AM05 run on ordered Sc0.5Al0.5N (R-3m, rhombohedral), Se_N center, 1 in 14 (remark: doubtful: it includes the strain energy of another functional's geometry) finished: substitution energy = 4.36 eV
GGA-PBEsol run on Gd2O2Se (P-3m1), (10-11) surface, 9.0 Å film finished: surface energy = 1.49 J m⁻²
GGA-PBE run on A15 Nb3Pb (Pm-3n), Ga substituting for Pb, 1 in 8 finished: lattice parameter along the a axis = 5.346 Å, mean dopant–neighbour distance over the 12 closest atoms = 2.884 Å, atomic volume change ΔΩ/Ω_0 = -1.140 %
PBE+D3(BJ) run on Ge3Si2C (Imm2, orthorhombic), Bi_Ge center (next to 2 C), 16.7% Bi finished: density of states N(E) averaged over approximately E_F ± 0.4 eV = 0.155 states/eV per atom